At the ωB97M-V//r²SCAN+rVV10 with a CCSD(T) cluster correction level, the etch step (*O)SiF3 + H2O(g) → *OH + SiF3(OH)(g) (H2O breaking the last Si-O back bond; once the site has reacted with 2 HF) on OH-covered amorphous SiO2 (4.1 nm⁻²) (one Si at the site coordinated before the step to F at 1.56, 1.57 and 1.57 Å and O at 1.60 Å, 1.45 nm² simulation cell) (remark: not checked against measurements; a better way to the gas may need less; one patch of a glass that a learned potential made; one site of one small amorphous model; the surface is metastable, as it has a lower form) shows an energy to desorb the gaseous product of 0.70 eV.